{"formula": "AlOF in amorphous form", "case": "ligand transfer F* + SiHCl(CH3)2 → Cl* + SiHF(CH3)2, which hands Cl to a top Al atom (originally bonded to 4 F and 2 O), 1.39 nm² slab cell", "xc": "r2SCAN+rVV10", "remark": "one site of one small amorphous model; the starting site has a lower form", "Cl-Al distance at the transition state (a bond that the reaction forms) [Å]": 2.56, "Si-F distance at the transition state (a bond that the reaction forms) [Å]": 2.01, "Si-Cl distance at the transition state (a bond that the reaction breaks) [Å]": 2.38, "F-Al distance at the transition state (a bond that the reaction breaks) [Å]": 3.48, "lower bound on the transition state's imaginary frequency [cm-1]": 118}
{"formula": "F-terminated α-Al2O3(0001) (15.3 F/nm²)", "case": "ligand transfer F* + SiCl4 → Cl* + SiFCl3, which hands Cl to a top Al atom (originally bonded to 3 O and 3 F), 1.37 nm² slab cell", "xc": "r2SCAN+rVV10", "Cl-Al distance at the transition state (a bond that the reaction forms) [Å]": 2.20, "Si-F distance at the transition state (a bond that the reaction forms) [Å]": 1.82, "Si-Cl distance at the transition state (a bond that the reaction breaks) [Å]": 2.42, "F-Al distance at the transition state (a bond that the reaction breaks) [Å]": 1.81, "lower bound on the transition state's imaginary frequency [cm-1]": 59}